Computed values

the reaction Al(C2H5)3* → Al(C2H5)2* + C2H5* on Al/Rh-terminated RhAl(110) precovered with 9.9 F per nm² (1.01 nm² cell) was studied in rev-vdW-DF2 (remark: this method missed its lab check on clean surfaces' barriers; the layer has a lower arrangement that the search missed; the surface itself rearranges; counts from the reactant's rearranged layer; the top may be too high, as its layer is in a higher form than the reactant's; the search may have missed a lower arrangement of the layer; may include a further rebuilding of the surface; it binds differently on the clean surface), where its ΔETS relative to the clean surface (gas-phase reference for both) equals -0.65 eV.
Within rev-vdW-DF2, the reaction Mo((CH3)3CN)2(N(CH3)2)2* → Mo((CH3)3CN)2(CH3NCH2)(N(CH3)2)* + H* on Mo(321) precovered with 7.8 H per nm² (A = 1.67 nm²) (remark: this method missed its lab check on clean surfaces' barriers; the clean surface's value is doubtful) is found to have a ΔETS relative to the clean surface (gas-phase reference for both) of 0.77 eV.